Simulation summary

r2SCAN predicts that C at the Σ11 (332)[1-10] symmetric tilt grain boundary of fcc Cu (one impurity atom per 1.20 nm²) (remark: not checked against measurements) has a FS segregation energy with the solute in its most stable site on either fracture surface, interstitial site in bulk Cu as zero (negative = bound) of -0.60 eV.